[ωB97X-D3(BJ)] ligand redistribution MoO2(CH3)Br(g) + Al(CH3)3(g) → MoO2(CH3)2(g) + Al(CH3)2Br(g): Mo-Br distance (reacting bond in the first reactant) = 2.40 Å, Mo-Br Mayer bond order (reacting bond in the first reactant) = 1.00, Hirshfeld charge on the Mo in the first reactant = 0.86 e, Al-C distance (reacting bond in the second reactant) = 1.96 Å, Al-C Mayer bond order (reacting bond in the second reactant) = 1.05, Hirshfeld charge on the Al in the second reactant = 0.59 e